Cl$_2$HfN$_2$Ti (Pmm2, #25) / PBE+D3(BJ) (remark: without LO-TO splitting) / top zone-centre optical mode: 702 cm^-1
Cd$_2$HgSeTe$_2$ (P3m1, #156) / PET-OMat-S+D3(BJ) (machine-learned potential) (remark: without LO-TO splitting) / top zone-centre optical mode: 179 cm^-1
MnFeCoNi (Pmm2) / PET-OMat-S (machine-learned potential) (remark: without LO-TO splitting) / top zone-centre optical mode: 280 cm^-1
CNbOV (R3m, #160) / PBEsol (remark: without LO-TO splitting) / top zone-centre optical mode: 748 cm^-1
Au4O3S3 (C2) / MACE-MPA-0 (machine-learned potential) (remark: without LO-TO splitting) / top zone-centre optical mode: 416 cm^-1
InGaAl2Sb4 (Cm) / PBEsol (remark: without LO-TO splitting) / top zone-centre optical mode: 312 cm^-1
Ni$_3$Pd$_2$ (Immm, #71) / MEAM (force field) (remark: without LO-TO splitting) / top zone-centre optical mode: 270 cm^-1
CIn$_2$O (P3m1, #156) / SevenNet-l3i5 (machine-learned potential) (remark: without LO-TO splitting) / top zone-centre optical mode: 593 cm^-1
YSc2In2N5 (Immm) / PET-OMAD-S (machine-learned potential) (remark: without LO-TO splitting) / top zone-centre optical mode: 604 cm^-1
MnFe2Ni (P4/mmm) / LDA (remark: doubtful; without LO-TO splitting) / top zone-centre optical mode: 271 cm^-1
Zr3CN2 (P-3m1) / PBEsol (remark: without LO-TO splitting) / top zone-centre optical mode: 586 cm^-1
BaCuO$_3$Sr (C2/m, #12) / PBE (remark: without LO-TO splitting) / top zone-centre optical mode: 483 cm^-1
TiVO4 (P-421m) / SevenNet-0 (machine-learned potential) (remark: without LO-TO splitting) / top zone-centre optical mode: 702 cm^-1
CuNi$_2$Sn (Ama2, #40) / PET-OMat-S (machine-learned potential) (remark: without LO-TO splitting) / top zone-centre optical mode: 242 cm^-1
TiSiO4 (Cmmm) / PBE (remark: without LO-TO splitting) / top zone-centre optical mode: 827 cm^-1
CdMgO$_3$Zn (P3m1, #156) / PBEsol (remark: without LO-TO splitting) / top zone-centre optical mode: 525 cm^-1
SbSe$_4$V (Imma, #74) / SevenNet-l3i5 (machine-learned potential) (remark: without LO-TO splitting) / top zone-centre optical mode: 229 cm^-1
AlAsBSb (R3m, #160) / PBE (remark: without LO-TO splitting) / top zone-centre optical mode: 536 cm^-1
Nb2W2Mo (C2/m) / PET-MAD-S 1.6 (machine-learned potential) (remark: without LO-TO splitting) / top zone-centre optical mode: 206 cm^-1
C$_3$MoSi$_2$ (Imm2, #44) / PET-OMat-S (machine-learned potential) (remark: without LO-TO splitting) / top zone-centre optical mode: 744 cm^-1
AlIn$_2$N$_5$Sc$_2$ (C2/m, #12) / PBEsol (remark: without LO-TO splitting) / top zone-centre optical mode: 626 cm^-1
FeMnNi$_2$ (P4/mmm, #123) / PBE (remark: without LO-TO splitting) / top zone-centre optical mode: 274 cm^-1
InGaAsBi (R3m) / PBEsol (remark: without LO-TO splitting) / top zone-centre optical mode: 234 cm^-1
Fe2PtNi9 (P-3m1) / PET-OMat-S (machine-learned potential) (remark: without LO-TO splitting) / top zone-centre optical mode: 283 cm^-1
IrO$_5$W (Amm2, #38) / SevenNet-l3i5 (machine-learned potential) (remark: without LO-TO splitting) / top zone-centre optical mode: 830 cm^-1
Br$_4$Cd$_3$F$_2$ (I4/mmm, #139) / PBE (remark: without LO-TO splitting) / top zone-centre optical mode: 449 cm^-1
AsGeMgP (R3m, #160) / PET-OMat-S (machine-learned potential) (remark: without LO-TO splitting) / top zone-centre optical mode: 333 cm^-1
Ru3Rh (Cmcm) / PET-OMAD-S (machine-learned potential) (remark: without LO-TO splitting) / top zone-centre optical mode: 253 cm^-1
MgCdZn2O4 (P3m1) / SevenNet-l3i5 (machine-learned potential) (remark: without LO-TO splitting) / top zone-centre optical mode: 564 cm^-1
BiPPd$_2$Sr (I4mm, #107) / MACE-MPA-0 (machine-learned potential) (remark: without LO-TO splitting) / top zone-centre optical mode: 216 cm^-1
GeSSe (P3m1, #156) / PBE+D3(BJ) (remark: without LO-TO splitting) / top zone-centre optical mode: 355 cm^-1
CaPbS2 (R-3m) / PBEsol (remark: without LO-TO splitting) / top zone-centre optical mode: 251 cm^-1